According to RPBE//rev-vdW-DF2, H$_{2}$ adsorbed on Mo(110) already carrying 1.7 (CH$_{3}$)$_{3}$CN adsorbates per square nanometre (1.75 nm² cell) (remark: the same calculation in rev-vdW-DF2 missed its lab check on clean surfaces) has an E$_{ads}$ (negative if bound) of -0.18 eV.